Calculated properties

PBEsol on rescaled r2SCAN geometries (VASP) gives substitutional Ge on the Si site at the (6,2) double Shockley stacking fault on the (0001) plane in silicon carbide (space group P63mc, No. 186) (4H host, Zhdanov sequence running toward the Si-terminated surface, 0 charge state, energy zero at its bulk hexagonal site) (remark: not checked against measurements) a segregation energy E_seg (negative if favorable) in locally cubic stacking, 0.9 Å from the fault center on the anion-face side of 0.017 eV and a site energy at 1.6 Å from the fault center toward the cation face (cubic stacking) of 0.017 eV.